Computed values

[RPBE] isolated Cr atom adsorbed at the B-type ledge of Pt(111) (triangular microfacet geometry) (remark: the same calculation in r2SCAN+rVV10 missed its lab check on barriers): E_d on the upper terrace (hop mechanism) = 0.156 eV, edge-diffusion activation barrier at the lower step edge (hop mechanism) = 0.329 eV, step-descent barrier by exchange, from the upper step edge = 0.380 eV, excess energy of the exchange-descent transition state over the terrace-diffusion transition state = 0.286 eV